First-principles data

compound & symmetry & case & theory & remark & result & measured \\
\hline
Fe5Ga & Cmmm & +1.6% biaxial strain in the (001) plane, other dimensions held & r2SCAN+rVV10 & - & average DOS within approximately ±0.2 eV of the Fermi level 0.501 states/eV per atom; spin polarization P close to the Fermi level -33.27 %; maximum local spin moment 2.868 μB & - \\
Co2Pt2Al & C2/m & - & PBEsol & - & average DOS within approximately ±0.2 eV of the Fermi level 0.930 states/eV per atom; spin polarization P close to the Fermi level -50.70 %; arithmetic mean of the Voigt and Reuss shear moduli 76.35 GPa; isotropic Young's modulus in the Voigt–Reuss–Hill (VRH) scheme 205.4 GPa; maximum local spin moment 1.544 μB; polycrystalline Poisson's ratio ν (Hill average) 0.345 & - \\
CuPdAs & P4/nmm & - & SOGGA11 & - & average DOS within approximately ±0.2 eV of the Fermi level 0.521 states/eV per atom & - \\
Ba2MnZn2As2O2 & I4/mmm & +1% equibiaxial strain in (001), other strain components zero & PBEsol & - & average DOS within approximately ±0.2 eV of the Fermi level 0.312 states/eV per atom; spin polarization P close to the Fermi level -71.50 %; maximum local spin moment 3.946 μB; E_strain 1.122 meV/atom; average of the two in-plane principal stresses (tension taken as positive) 1.328 GPa & - \\
ω-Fe & P6/mmm & - & HSE06 & - & average DOS within approximately ±0.2 eV of the Fermi level 0.418 states/eV per atom; spin polarization P close to the Fermi level -47.31 %; maximum local spin moment 3.272 μB & Fe (γ (fcc)): ordered moment 0.7 μB (for Fe, precipitates in fcc copper, 1.5-4.6 K, neutron diffraction) \\
YPd4Ag & F-43m & - & HSE06 & - & average DOS within approximately ±0.2 eV of the Fermi level 0.624 states/eV per atom; arithmetic mean of the Voigt and Reuss shear moduli 48.21 GPa; isotropic Young's modulus in the Voigt–Reuss–Hill (VRH) scheme 128.7 GPa; C11 181.3 GPa; C12 103.6 GPa; C44 55.71 GPa & - \\
TaRh3 & P6_3/mmc & - & HSE06 & - & average DOS within approximately ±0.2 eV of the Fermi level 0.485 states/eV per atom & - \\
L12 HfPt3 & Pm-3m & - & r2SCAN & - & average DOS within approximately ±0.2 eV of the Fermi level 0.059 states/eV per atom; ħω_p (directional average) 2.310 eV; orientation-averaged ρλ product 81.09 10⁻¹⁶ Ω m² & - \\
Co2Al2Ge & P-3m1 & - & rMS-RPBEl & - & average DOS within approximately ±0.2 eV of the Fermi level 0.631 states/eV per atom & - \\
SrZn3Al & I4mm & - & PBEsol & - & average DOS within approximately ±0.2 eV of the Fermi level 0.469 states/eV per atom; arithmetic mean of the Voigt and Reuss shear moduli 27.14 GPa; isotropic Young's modulus in the Voigt–Reuss–Hill (VRH) scheme 70.35 GPa; C11 102.6 GPa; C12 16.94 GPa; C13 49.41 GPa & - \\
Ti2NbV2Fe & C2/m & - & optB86b-vdW & doubtful: the average over energy may be far from the value at the Fermi level itself, and can even change the other way & average DOS within approximately ±0.2 eV of the Fermi level 0.884 states/eV per atom & - \\
WMo2 & Fmmm & same cell size and shape as NbMo2 & vdW-DF2 & - & average DOS within approximately ±0.2 eV of the Fermi level 0.663 states/eV per atom; Fermi velocity averaged over the Fermi surface 6.396 10⁵ m/s & - \\
AlB3As4 & R3m & P = 10 GPa & r2SCAN+rVV10 & - & average DOS within approximately ±0.2 eV of the Fermi level 0.063 states/eV per atom & - \\
Ni4InSb & C2/m & same cell size and shape as Ni4AgSb & AM05 & - & average DOS within approximately ±0.2 eV of the Fermi level 0.658 states/eV per atom & - \\
δ-AuSn & - & ε = +1% along [11-20], all other strain components zero & r2SCAN & - & average DOS within approximately ±0.2 eV of the Fermi level 0.313 states/eV per atom; Fermi velocity averaged over the Fermi surface 11.83 10⁵ m/s; ħω_p (directional average) 7.428 eV; orientation-averaged ρλ product 11.08 10⁻¹⁶ Ω m²; E_strain 0.704 meV/atom; uniaxial stress σ (positive in tension) 1.014 GPa & - \\
BaCu2AsP & I4mm & same cell size and shape as BaRh2AsP & HISS & - & average DOS within approximately ±0.2 eV of the Fermi level 0.423 states/eV per atom & - \\